Crystal	Case	Functional	Remark	Result
O vacancy with added SH near the a-SiO2/a-InGaZnO4 interface	within non-crystalline InGaZnO4, 0.8 Å from interface no. 1	HISS	one site in one model; the passivant doesn't stay bonded at the defect; includes a wider rearrangement of the stack; not checked against measurements	binding energy (positive if bound) relative to a free SH radical (charge +1 before and after) 4.58 eV
a Si dangling bond (backed by three C) with added SH near the interface of Al2O3 on 4H-SiC(0001)	0.9 Å into the 4H-SiC from interface 1, the Si face, (0001), of 4H-SiC against Al2O3	HSE06	one site in one model; the site was built around H, so may be tight; a lower structure may be missing; the passivant also bonds to other atoms; a nearby site is lower; a lower state of another sort isn't counted; its depth differs with its charge; not checked against measurements	binding energy (positive if bound) relative to a free SH radical (charge 0 before and after) 1.30 eV; binding energy (positive if bound) relative to a free SH radical (Fermi level at mid-gap of 4H-SiC) 1.22 eV; binding energy (positive if bound) relative to a free SH radical (Fermi level at the CBM of 4H-SiC) 0.69 eV